First-principles data

| Formula | Space group | Theory | Result |
|---|---|---|---|
| calcite-type gallium borate | - | HSE | total (electronic + ionic) dielectric constant 10.0 |
| orthorhombic ScNiGe$_3$ (scandium nickel germanide) | Cmmm | r²SCAN | formation energy per atom -0.47 eV atom⁻¹ |
| trigonal AgMnO$_6$Te | P$\bar{3}$1c | r²SCAN | volume per atom 11.7 Å³ per atom |
| trigonal Ni-Cu-In-Ga compound Ni$_6$Cu$_3$InGa$_2$ | P$\bar{3}$m1 | r²SCAN | theoretical band gap E$_g$ 0.00 eV |
| monoclinic Ti$_2$GaAl$_4$Ge (titanium gallium aluminum germanide) | C2/m | r²SCAN | shear modulus G 95 GPa; elastic modulus (E) 225 GPa |
| triclinic Br$_5$Nb$_4$Te$_3$ | P1 | r²SCAN+D4 | ρ$_{calc}$ 6.01 g/cm^3; decomposition energy (negative if stable) 23 meV per atom; N(E$_F$) 0.35 per eV per atom |
| orthorhombic Zn$_3$WN$_4$ (zinc tungsten nitride) | Pmn2$_1$ | an optimally tuned hybrid (PBE-based, with a spin-orbit correction) | theoretical lowest direct band gap minus fundamental band gap from the optimally tuned hybrid 0.20 eV |
| Ta3Ge | P42/n | r²SCAN+rVV10 | total magnetic moment per atom 0.00 Bohr magnetons per atom |
| rhombohedral RbNa$_3$O$_2$ (rubidium sodium oxide) | R$\bar{3}$m | r²SCAN+rVV10 | ρ$_{calc}$ 3.04 g/cm^3; decomposition energy (negative if stable) 33 meV per atom; E$_{coh}$ per atom 2.95 eV atom⁻¹ |
| cubic CaAg$_3$Ti$_4$O$_{12}$ (calcium silver titanium oxide) | Im$\bar{3}$ | r²SCAN | formation energy per atom -2.38 eV atom⁻¹ |
| Ba3Ag4 | Immm | r²SCAN+rVV10 | formation energy per atom -0.24 eV atom⁻¹ |
| orthorhombic CNTaW | Pmm2 | r²SCAN | compression modulus 380 GPa |